CdSe (Pmmn, no. 59), substitutional phosphorus impurity at the selenium site (site 1 of 2), site fraction 1/12 by r²SCAN+rVV10 → substitution energy 2.18 eV
Ca2PtSi (R3m, no. 160), substitutional gold impurity at the platinum site, site fraction 1/7 by HSE06 (remark: doubtful) → substitution energy 1.11 eV